SnMnCu₂Se₂S₂ in C2 / r2SCAN meta-GGA / principal EFG component Vzz at the S site: 10.9 ×10²¹ V/m² / asymmetry parameter of the electric field gradient at S: 0.03 / modulus of the sulfur nuclear quadrupole coupling e²Qq/h: 18.2 MHz / highest-frequency S NQR line: 9.12 MHz
Pb₃SeS₂ in C2/c / r²SCAN+rVV10 / principal EFG component Vzz at the Se site: -1.56 ×10²¹ V/m² / asymmetry parameter of the electric field gradient at Se: 0.15